Computed values

silanol-terminated SiO2 (α-cristobalite, (101) face) with 4.9 single ≡Si–OH sites per nm², Zn atom (in C6H18HfN3OZn; bonded to O and N, and to 2 O of the surface) of the adsorbed product of the step Zn-O-H* + Hf(NMe2)4 → Zn-O-Hf(NMe2)3* + HNMe2 (earlier: ZnMe2 binds at O-H and loses Me as CH4, then H2O replaces the grafted group's Me with OH, releasing CH4), coverage 0.61 per nm² | r2SCAN+rVV10 (remark: the product may have lower forms) | interatomic distance between bonded Zn and O atoms: 1.96 Å | interatomic distance between bonded Zn and N atoms: 2.08 Å | shortest Zn–O_surf bond distance: 1.83 Å | max. Zn-O bond length (adsorbate-substrate): 2.17 Å | vertical position with respect to the top non-H surface atom prior to adsorption: 0.8 Å